DFT results

With r2SCAN meta-GGA, we obtain for a hydrogen–vacancy defect pair (H<sub>i</sub>–V<sub>O</sub>) in zinc monoxide (defect charge of +1) (remark: the H fills the vacancy) an average partial charge from Bader analysis of 3 zinc atoms 1.9 Å away from the defect center of 1.20 e, a Bader effective charge of an individual Zn atom at a distance of 2.4 Å from the defect center of 1.22 e, an average partial charge from Bader analysis of 3 oxygen atoms 3.1 Å away from the defect center of -1.27 e, an average partial charge from Bader analysis of 6 oxygen atoms 3.2 Å away from the defect center of -1.27 e, a Bader effective charge of an individual Zn atom at a distance of 3.2 Å from the defect center of 1.27 e and an average partial charge from Bader analysis of 3 oxygen atoms 3.3 Å away from the defect center of -1.27 e.